DFT results

When the (v_N–v_Ga) defect complex in wurtzite GaN (charge +1, spin 1/2, about C1 symmetry, nucleus: Ga with 4 N at 1.92 to 1.95 Å, 1.92 Å from the atom with the most spin) is calculated with r2SCAN on HSE06 geometries (remark: the isotropic part lacks core polarization; in a test radical the isotropic part was over 25% off the all-electron value), the isotropic hyperfine parameter a(⁶⁹Ga) is -109 MHz and the axial hyperfine coupling constant b of ⁶⁹Ga (with A∥ = a + 2b) is 0.94 MHz.